Calculated properties

Task: estimate the TASK result for O interstitial near the amorphous Al$_{2}$O$_{3}$/amorphous InGaZnO$_{4}$ interface (distance to interface 1 = 4.4 Å, in a-InGaZnO$_{4}$, CN(O) = 2 at q = +2, CN(Ga) = 2 and CN(Zn) = 1 at q = -2) (remark: one site in one model; one charge is only metastable; the glass itself may hold the carrier; the defect moves or rebonds away from this site; its depth differs with its charge; the same calculation in HSE06 missed its lab check).
Answer: (+1/0) charge transition level above the a-InGaZnO$_{4}$ VBM -0.23 eV